First-principles data

formula, system, theory, remark, result
β-Si3N4(0001) with 6.0 NH2 and 6.0 NH per nm², "band of the rock of NH2 bonded to Si (one mode per cell) at the reacting site after the step N-HfCl3* + N2H4 → N-HfCl2(NHNH2)* + HCl (earlier: HfCl4 binds at N-H and loses Cl as HCl), 1.5 nm² cell", rev-vdW-DF2, "not checked against measurements; the product may have lower forms; less sure, as it couples to atoms that were held", "infrared intensity (per cell, field normal to the surface) 8.1 km/mol"
amorphous InGaZnO₄ with a surface OH density of 6.9 nm⁻², "band of the symmetric Si-Cl stretch of Cl bonded to Si (mixed with the Si-Si stretch of Si bonded to three Cl and Si; the highest in wavenumber of 3 such; one mode per cell) at the reacting site after the step O-H* + Si2Cl6 → O-Si(SiCl3)Cl2* + HCl (SiCl3 = trichlorosilyl), 1.2 nm² surface cell", DFT (PBEsol), "not checked against measurements; one small patch, and a learned potential made the glass; the product may have lower forms; rough, from few k-points", "infrared intensity (per cell, summed over both in-plane directions) 51 km/mol"